Computed values

1. AgInO<sub>8</sub>Se<sub>2</sub> in No. 12: TASK calculated E<sub>g</sub>,dir^TASK − E<sub>g</sub>,fund^TASK 0.16 eV
2. SrAl2S4 in Cccm: TASK calculated E<sub>g</sub>,dir^TASK − E<sub>g</sub>,fund^TASK 0.01 eV
3. Al<sub>2</sub>As<sub>4</sub>Ca<sub>3</sub> in No. 15: TASK calculated E<sub>g</sub>,dir^TASK − E<sub>g</sub>,fund^TASK 0.00 eV
4. Ba4Cu2Sc2O9 in Fmmm: TASK calculated E<sub>g</sub>,dir^TASK − E<sub>g</sub>,fund^TASK 0.05 eV
5. In<sub>2</sub>O<sub>6</sub>SnZn in No. 73: TASK calculated E<sub>g</sub>,dir^TASK − E<sub>g</sub>,fund^TASK 0.00 eV
6. As<sub>2</sub>O<sub>6</sub>Sr in No. 162: TASK calculated E<sub>g</sub>,dir^TASK − E<sub>g</sub>,fund^TASK 0.29 eV
7. Ba<sub>2</sub>S<sub>4</sub>Ti in No. 62: TASK calculated E<sub>g</sub>,dir^TASK − E<sub>g</sub>,fund^TASK 0.01 eV
8. alarsite (AlAsO<sub>4</sub>): TASK calculated E<sub>g</sub>,dir^TASK − E<sub>g</sub>,fund^TASK 0.06 eV
9. zincblende AlAs: TASK calculated E<sub>g</sub>,dir^TASK − E<sub>g</sub>,fund^TASK 1.35 eV
10. KOCN in Ima2: TASK calculated E<sub>g</sub>,dir^TASK − E<sub>g</sub>,fund^TASK 0.08 eV